Computed values

amorphous SiO2 with 4.1 OH/nm², HfI4 adsorbed, 1.45 nm² cell / transition-state theory on HSE06-D3(BJ)//r2SCAN+rVV10 (remark: not checked against measurements; one patch of a glass that a learned potential made; the reference surface relaxed to a lower form; the slab has a lower form) / k_B T² d ln k_des/dT for molecular desorption at 250 °C: 1.56 eV / log10 of the molecular desorption rate constant in s⁻¹ at 150 °C: 0.0 / log10 of the molecular desorption rate constant in s⁻¹ at 250 °C: 3.5 / log10 of the molecular desorption rate constant in s⁻¹ at 350 °C: 5.9 / log10 of the molecular desorption rate constant in s⁻¹ at 450 °C: 7.7
2H-AlN, antisite nitrogen on the aluminum sublattice, charge -3, spin 1/2, about C1 symmetry, nucleus: N with 1 N at 1.34 Å and 2 Al at 1.79 to 1.97 Å, part of the defect and with the most spin / r2SCAN on HSE06 geometries (remark: in a test radical the isotropic part was over 25% off the all-electron value) / isotropic hyperfine parameter A_iso of ¹⁴N: 34.2 MHz / axial part b of the ¹⁴N hyperfine interaction (A∥ = a_iso + 2b): 23.6 MHz
p(2×1)-O/Mo(110) (0.5 ML, threefold hollow), N atom (bonded to 3 Si) of intact adsorbed trisilylamine, coverage 0.89 per nm² / r2SCAN on r2SCAN+rVV10 geometries (remark: at best metastable, as a reacted form is lower) / ground-state QTAIM charge of N: -2.29 e / net Bader charge of the core-ionized nitrogen atom, core-hole charge included: -1.74 e / extra electrons in the adsorbate's Bader volumes with the core hole relative to the ground state (overestimate of charge transfer): 0.46
an isolated pair of neutral K and Tl atoms, lowest electronic state found, relative to the separate atoms / scalar-relativistic r2SCAN (remark: not checked against measurements; lacks spin-orbit coupling, which matters here) / interatomic potential at 1.6 Å: 19.32 eV / interatomic potential at 1.8 Å: 9.711 eV / interatomic potential at 2 Å: 4.836 eV / interatomic potential at 2.2 Å: 2.292 eV / interatomic potential at 2.4 Å: 0.966 eV / interatomic potential at 2.6 Å: 0.303 eV
gaseous CH2ClCH2Cl, name: 1,2-dichloroethane / CCSD(T)//ωB97X-D3(BJ) (remark: not checked against measurements) / adiabatic electron affinity (anion is a weakly bound complex of fragments): 0.48 eV / anion VDE (anion is a weakly bound complex of fragments): 3.47 eV
Pca2₁ HfO2 with 6.25% Gd on cation sites, compensated by vacancies on 1.56% of O sites, stress-free, one quasi-random Hf30Gd2O63 cell, single domain, axis 1 the long one and 3 along the polarization as counted from fluorite / DFT-r2SCAN (remark: not checked against measurements) / piezoelectric stress coefficient e33: -1.29 C/m2 / piezoelectric stress coefficient e31: -1.68 C/m2 / piezoelectric stress coefficient e32: -1.45 C/m2 / piezoelectric stress coefficient e15: -0.27 C/m2 / piezoelectric stress coefficient e24: 0.59 C/m2
clean ruthenium (0001) surface, reaction Hf(NEtMe)4 → C12H31HfN4* + H* (by C-H scission; Hf(NEtMe)4 = tetrakis(ethylmethylamido)hafnium) at a full inhibitor layer of aniline (bound by aniline → C6H6N* + ½ H2; 1.9 per nm²), 1.57 nm² cell / rev-vdW-DF2//r2SCAN+rVV10 (remark: not checked against measurements) / ΔE‡ relative to the separated reactants: -0.09 eV / E_a from the adsorbed state: 0.92 eV / ΔE_TS = E_TS(with inhibitor) − E_TS(without inhibitor), best site on each surface: 2.62 eV / E(adsorbed products) − E(separated reactants): -0.67 eV
perovskite-structured CaZrO3, (110) film at 0% biaxial strain, space group P-1, pseudocubic axes a ≤ b / DFT (LDA) (remark: the same calculation in r2SCAN+rVV10 missed its lab check; r2SCAN+rVV10 missed a lab check of how strain shifts anatase's soft mode) / wavenumber of the soft transverse optical phonon polarised along a: 76 cm-1 / soft-mode wavenumber along b: 175 cm-1 / soft-mode frequency (E ∥ c): 175 cm-1 / soft-mode fraction of the ionic dielectric constant along a: 0.70 / proportion of the ionic dielectric response along b arising from the soft phonon: 0.13 / proportion of the ionic dielectric response along c arising from the soft phonon: 0.11
amorphous HfO2 with an initial OH density of 6.7 × 10¹⁴ cm⁻², after adsorbing 5.0 × 10¹⁴ HCl cm⁻², reaction HCl(g) → HCl(surface, split or whole), 1.20 nm² cell / RPBE//r2SCAN+rVV10 (remark: not checked against measurements; a rebuilt layer, which a real surface needn't reach; one patch of a glass that a learned potential made) / average ΔE of reaction over the coverage range from zero to the present coverage: -0.50 eV / average reaction energy from 3.3 per nm² to this coverage: -0.14 eV
amorphous 3:1:1 indium-gallium-zinc oxide, O atom (bonded to 2 In and 1 Zn at 1.91 to 2.11 Å), defect-free, quenched sample 4 / HSE06 on r2SCAN geometries (remark: such values missed their lab check; a learned potential made the glass) / NQCC C_Q for ¹⁷O: 4.39 MHz
amorphous 1:3:2 indium-gallium-zinc oxide, O atom (bonded to 2 Ga and 2 Zn; 3.82 Å from the defect) at interstitial H (charge -1; as H on metal; nearest metals Zn at 1.7 Å, Zn at 1.7 Å, Zn at 2.4 Å, Zn at 3.1 Å and In at 3.1 Å) / DFT-r2SCAN (remark: such values missed their lab check; a learned potential made the glass; usually not the lowest form at this charge; the sign means little, as η is near 1) / NQCC C_Q for ¹⁷O: -2.22 MHz / EFG asymmetry parameter η: 0.96
gas-phase DEA channel LaI2(OH) + e⁻ → LaI2 + OH⁻ / CCSD(T)//ωB97X-D3(BJ) (remark: not checked against measurements) / thermochemical threshold at 0 K: 3.82 eV
wurtzite-type AlN with zinc substituted on 8.33% and silicon on 8.33% of the cation sites, (0001) film at -2% biaxial strain, one quasi-random Al40Zn4Si4N48 cell / DFT (LDA) (remark: the same calculation in r2SCAN+rVV10 missed its lab check) / ε∞ (E ⊥ c): 4.56 / ε_∞ parallel to c: 4.86
gaseous IrMeCl, name: chloro(methyl)iridium / B2GP-PLYP-D3(BJ)//ωB97X-D3(BJ) (remark: not checked against measurements; a ground state's spin is unsure; not a one-electron transition, so may not be a spectrum's first strong band) / ionization energy without geometry relaxation: 8.81 eV
Mo(C6H6)2 adsorbed on bare RuO2(110), coverage 0.85 per nm², reacted: split into MoC6H6 (on O and Ru) and C6H6 (unbound), 6 Mo-C bonds opened / r2SCAN+rVV10 (remark: this method missed its lab check; the slab's magnetism is unchecked; the slab's magnetism is probably much exaggerated; other products may be lower) / reactive adsorption energy from the gas (negative if exothermic): -3.94 eV
orthorhombic calcium silicide CaSi in Cmcm, #63, single Ca self-diffusion hop by the vacancy mechanism, 3.55 Å jump with fractional vector 0, 0.28, -0.5 / PBEsol + a wind-force scattering model (remark: the same calculation in r2SCAN missed its lab check; the calculated sign isn't robust) / electromigration wind-force coefficient K, Z*_wind × ρ, with j parallel to the jump vector (negative = force in the direction of electron flow): 16 μΩ·cm
Be atom occupying an W site in amorphous WN, mean over sites / RPBE on r2SCAN geometries (remark: not checked against measurements; a learned potential made the glass; some hops differ from the host atom's; only 1 site gave a value; sites were chosen for an easy hop of the host's atom) / E_a(vacancy hop) − E_a(W self-hop), from barrier difference minus vacancy binding: -0.98 eV
Σ19 (331)[1-10] symmetric tilt grain boundary in bcc W / PBEsol + Landauer transport (remark: the same calculation in r2SCAN missed its lab check) / specific resistance (resistance × area): 1.37 fΩ m² / average probability of electron reflection: 55.3 % / G/A (Landauer): 0.4045 ×10¹⁵ S/m²
single-atom P adsorbate on the Si termination of tetragonal MoSi2(112) / r2SCAN+rVV10//rev-vdW-DF2 (remark: the same calculation in rev-vdW-DF2 missed its lab check; the surface itself rearranges) / E_form using PH3 gas and H2 gas as references: -1.16 eV
the first transition state in the aqueous cleavage of the Ge-Si bond of Ge(GeH3)2(OH)-SiH3 (a cluster model of SiGe) by OH⁻, 3 further explicit waters, etchant at 1 mol/L, associative path; at this point: Ge-O forms and H transfer / B3LYP-D4/C-PCM / Ge–Si(leaving group) distance: 2.385 Å / magnitude of the imaginary vibrational frequency: 819 cm-1 / forming Ge–O bond distance: 2.755 Å / attack angle relative to the bond to the leaving group: 74 deg
beta-N4Si3 in P63/m, #176, phosphorus-on-nitrogen substitution, on the N site with 3 Si neighbours at a mean 1.74 Å, net spin 1 μB at charge +1 and 0 μB at charge 0, in a metastable form at charge +1 / DFT-HSE06 (remark: one charge is never the lowest (negative U); one vibration describes it poorly; from an extrapolated curve; such barriers missed their lab check, and real ones can be far lower) / classical hole capture barrier at charge 0 from the configuration coordinate diagram: 0.02 eV / Marcus hole-capture barrier, q = 0: 0.01 eV
non-polar orthorhombic (Pbcn) HfO2 with Zr on 25% of the cation sites, with the dopants filling adjacent cation planes in turn, normal to the polar phase's c axis, stress-free, Hf24Zr8O64 cell / HSE06 on r2SCAN+rVV10 geometries (remark: not checked against measurements) / highest occupied state relative to that of the ferroelectric Pca2_1 phase (anion alignment): -0.42 eV / CBM relative to the polar Pca21 phase's CBM, anion-aligned: 0.25 eV
hydroxyl-terminated α-Al2O3(0001), 15.3 bridging OH per nm², reaction O-AlMe2* + O3 → O-AlMe(CH2-OOOH)* (oxidant's insertion; following O-H* + AlMe3 → O-AlMe2* + CH4; the grafted Al is bonded to one O and one OH of the surface), 1.37 nm² cell / r2SCAN+rVV10 (remark: an electron probably moves on adsorption; its electronic state is in doubt; the surface has already gained unpaired spins) / ZPE(TS) − ZPE(adsorbed state): -0.13 eV / ZPE shift of the initial-state adsorption energy (before reaction): 0.00 eV
[Au(C3H3O4)(OH)(H2O)2]⁺ in aqueous solution, square planar, singlet, ligand bound by 1 carboxyl O, protonated at carboxyl O; ligand, in any protonation state: malonate / ωB97M-V/SMD//B3LYP-D4 with no outer waters / Au–ligand Wiberg bond order (carboxyl O donor): 0.48 / Wiberg bond order of the Au–hydroxide bond: 0.60 / smallest Au–O(water) Wiberg bond index (WBI): 0.28 / WBI_max(Au–OH₂): 0.30